Simulation summary

Q: What does r²SCAN give for Mn3Pd12Te in P4/mmm, No. 123?
A: The mean atomic volume is 15 Å³ per atom.

Q: What does r²SCAN give for LaAu5 in P6/mmm?
A: The average QTAIM charge of La is 1.78 e and the average QTAIM charge of Au is -0.36 e.